r²SCAN run on La6IrPt3 (P21/c) finished: mean atomic volume = 30.1 A^3/atom
r²SCAN run on Na2AgP2O7 (C2/c) finished: net magnetic moment μ = 0.00 μ_B/atom
r²SCAN run on Ti20Ge9Sb3 (Pm), 121Sb nuclear gamma resonance (NGR) spectrum finished: average isomer shift relative to InSb = 2.15 mm/s
r2SCAN+rVV10 run on SnGe3Se4 (Pmn21) finished: shortest Ge–Se bond length = 2.51 Å, shortest Sn–Se bond length = 2.72 Å
r²SCAN run on Zr2Ir3Si5 (Ibam) finished: g(EF) = 0.23 per eV per atom
HSE run on Sr2EuMoO6 (P21/c) finished: computed smallest direct gap = 0.47 eV
r²SCAN run on Cr2AsN (Pmmn) finished: g(EF) = 0.15 per eV per atom
r²SCAN run on Ca2LaNbO6 (Pc) finished: average QTAIM charge of Ca = 1.59 e, average QTAIM charge of La = 2.14 e, average QTAIM charge of Nb = 2.85 e, average QTAIM charge of O = -1.36 e
r²SCAN run on Li4AmAs2 (R-3m) finished: Am 6d partial density of states at the Fermi level per eV per Am atom = 0.22, Am 5f partial density of states at the Fermi level per eV per Am atom = 0.67, As 4s partial density of states at the Fermi level per eV per As atom = 0.002, As 4p partial density of states at the Fermi level per eV per As atom = 0.078
HSE run on Sr2Al3O6F (P-1) finished: computed electronic band gap = 6.21 eV
r2SCAN+rVV10 shifted to the HSE06 gap run on Lu2S2BrCl (Pmm2) finished: na(589 nm) = 2.21, real part of the refractive index for E ∥ b at 589 nm = 2.29, n (E ∥ c, λ = 589 nm) = 2.11
r²SCAN run on ZrNbAu (P4/nmm) finished: density of states at the Fermi level with spin-orbit coupling = 0.80 per eV per atom
r2SCAN shifted to the HSE06 gap + spin-orbit coupling run on MgN2I2 (C2/m) finished: static refractive index n(0) = 1.84, high-frequency dielectric constant ε∞ = 3.38, RI at 589 nm = 1.88, birefringence Δn at long wavelengths = 0.090, birefringence Δn at 589 nm = 0.098, Abbe number Vd = 26
r2SCAN+U run on CoFeCrO4 (P41) finished: average QTAIM charge of Co = 1.40 e, average QTAIM charge of Fe = 1.81 e, average QTAIM charge of Cr = 1.88 e, average QTAIM charge of O = -1.27 e
r²SCAN run on SrLaIr4 (F-43m) finished: unscreened Drude plasma energy = 3.13 eV, energy of the lowest plasmon mode = 12.66 eV, Q_LSP (−ε′/ε″) at 633 nm = 0.40, solar absorptance αs (opaque) = 33 %, luminous transmittance of a 10 nm thick film = 18 %, mean imaginary part of the interband dielectric function from 800 to 2500 nm = 60
r2SCAN + spin-orbit coupling run on Tl2CdF4 (I4/mmm) finished: r²SCAN bandgap including SOC = 3.80 eV
r²SCAN run on YSbO4 (P-1) finished: mean atomic volume = 12.5 A^3/atom
r²SCAN run on Ca2MgAg3Sn4 (P-4m2) (remark: metallic, and in good metals electrons carry most of the heat) finished: bulk-to-shear modulus ratio = 2.97, longitudinal elastic wave velocity (vl) = 3.71 km s⁻¹, transverse elastic wave velocity vt = 1.79 km s⁻¹, average sound velocity = 2.01 km s⁻¹, ΘD = 205 K, minimum lattice contribution to the thermal conductivity = 0.48 W/m-K
r²SCAN run on Rh2SnSi (Pmmn) finished: optical reflectivity R at 450 nm = 45 %, optical reflectivity R at 550 nm = 51 %, optical reflectivity R at 633 nm = 50 %, optical reflectivity R at 650 nm = 51 %
r2SCAN+rVV10 run on C5H5N2NaO4 (P-1) finished: formation energy relative to the convex hull = 417 meV/atom, cohesive energy (E_coh) = 4.69 eV per atom, mass density = 1.72 g/cm^3
r²SCAN run on Ag3InF8 (P1) finished: elastic modulus c44 = 9.1 GPa, elastic modulus c55 = 7.8 GPa, elastic modulus c66 = 7.5 GPa, elastic modulus c14 = -0.1 GPa, elastic modulus c15 = 3.1 GPa, elastic modulus c16 = -0.2 GPa
r²SCAN run on SrRh2 (P63/mmc) finished: EFG Vzz (Sr) = 0.71 ×10²¹ V/m², asymmetry parameter η of the Sr EFG tensor = 0.00, Sr quadrupolar coupling constant CQ (absolute value) = 5.26 MHz, highest pure quadrupole resonance frequency of strontium = 0.876 MHz
r²SCAN run on MgPd7Au4 (P-1) finished: EFG Vzz (Mg) = 0.25 ×10²¹ V/m², asymmetry parameter η of the Mg EFG tensor = 0.59, Mg quadrupolar coupling constant CQ (absolute value) = 1.20 MHz, highest pure quadrupole resonance frequency of magnesium = 0.341 MHz
r²SCAN run on Ba2Y2O5 (C2/m) finished: splitting of the top two valence bands = 0.37 eV
r²SCAN run on Sc3Ir4Al8 (Fm-3m) finished: reflectance trough wavelength = 670 nm, reflectivity at the bottom of the spectral dip = 39 %
r2SCAN+rVV10 run on RbGaHfBr6 (P-31c) finished: electron effective mass in the ab plane = 9.1 m_e, electron effective mass along c = 17 m_e
HSE run on Ca2YTaO6 (I4/m) finished: computed electronic band gap = 5.45 eV
r²SCAN run on Y2InAl2 (P4/mbm) finished: EFG Vzz (Y) = -6.90 ×10²¹ V/m², asymmetry parameter η of the Y EFG tensor = 0.42, EFG Vzz (In) = -2.07 ×10²¹ V/m², asymmetry parameter η of the In EFG tensor = 0.00, In quadrupolar coupling constant CQ (absolute value) = 38.6 MHz, highest pure quadrupole resonance frequency of indium = 6.44 MHz
r2SCAN+rVV10 run on PtS4F (P-1) finished: hole eff. mass (16° from [110]) = 0.68 m_e, hole eff. mass (12° from [1−1−1]) = 1.5 m_e, hole eff. mass (13° from [101]) = 2.6 m_e
r2SCAN+U shifted to the HSE06 gap run on Ag2MgMn2O6 (R-3) finished: no(589 nm) = 2.67, n (E ∥ c, λ = 589 nm) = 2.62
r2SCAN+rVV10 run on ErMo(CN)8·4H2O (P4/nmm) finished: average Bader volume of Er = 12.5 Å3, average Bader volume of Mo = 9.9 Å3, average Bader volume of C = 10.3 Å3, average Bader volume of O = 18.2 Å3, average Bader volume of N = 21.1 Å3, average Bader volume of H = 1.9 Å3
r2SCAN+U run on Fe3OF5 (Pmn21) finished: average QTAIM charge of Fe = 1.74 e, average QTAIM charge of O = -1.22 e, average QTAIM charge of F = -0.80 e